{"compound": "Pt2B", "system": "(10-11)-oriented film, about 10 Å thick, with Pd for the outermost Pt", "method": "HSE", "workfunction [eV]": 5.05}
{"compound": "(110)-oriented cubic ScNiSn surface", "space_group": "F-43m, cubic", "system": "10.8 Å film", "method": "mBEEF", "workfunction [eV]": 3.97}